Computed values

With r²SCAN+D3(BJ), we obtain for a (110)-oriented surface of TiNbPdZn (space group P4mm) (d_slab = 4.0 Å) (remark: doubtful) a density of states within about 0.2 eV of the Fermi level of 0.896 states/eV per atom.
Calculations on a (010)-oriented surface of BeHg5Te6 (space group Cm) (d_slab = 13.5 Å) with SCAN+rVV10 yield an ionization energy of 5.0 eV.
Calculations on a (001)-oriented surface of SnS (space group P2_12_12_1) (d_slab = 8.3 Å) with WC (remark: doubtful: the cells may differ in a second way, such as a distortion that only some of them made, so their differences needn't come from the stated change) yield an ionization energy of 4.9 eV. In the lab, SnS (Pnma) shows an ionisation energy of 4.71 eV (single crystal, 300 K, XPS).
With DFT (PBEsol), we obtain for a slab model of the (010) surface of InBi (slab thickness of about 8 Å, surface indexed in the ordered cell) (remark: doubtful) a density of states within about 0.2 eV of the Fermi level of 0.571 states/eV per atom.
Calculations on SrVNiAs2 (space group I-4m2) with PBEsol+DMFT yield a largest lasting moment of a d shell in the paramagnet of 1.008 μB and a largest instantaneous moment of a d shell of 2.132 μB.
Calculations on substitutional gallium on the copper site in L11 PtCu (space group R-3m) (1/16 substitution) with PET-MAD-S 1.6 (machine-learned potential) yield a substitution energy of -1.0 eV.
With PBEsol+U, we obtain for substitutional indium on the palladium site in BaLa2PdO5 (space group P4/mbm) (1/4 substitution) a net spin moment of the cell of 1 μB and a largest spin moment on one atom of 0.595 μB.
With r2SCAN meta-GGA, we obtain for substitutional platinum on the lithium site in NaLi2AsO4 (space group Pmn2_1) (12.5% Pt doping) a net spin moment of the cell of 1 μB and a largest spin moment on one atom of 0.507 μB.
With optB88-vdW, we obtain for a (100)-oriented surface of CuAsSe (space group Pnma) (d_slab = 5.8 Å) (remark: doubtful: it includes the strain energy of another functional's geometry) a surface energy of 0.5 J/m2.
Calculations on neutral interstitial titanium in ScHf2Zr4Ti (space group P4/mmm) (cell size N_atoms = 32) with r2SCAN meta-GGA yield a density of states within about 0.4 eV of the Fermi level of 1.384 states/eV per atom.
With r²SCAN+rVV10, we obtain for Ni2PtF8 (space group C2/m) (remark: not the ground state) a net magnetic moment of 0.4 μB/atom.
With PET-OMat-S (machine-learned potential), we obtain for a neutral cobalt vacancy defect (site 3 of 3) in Co3NiGe8 (space group C2) (relative to the pure elements, supercell of 36 atoms) a formation energy of 1.2 eV.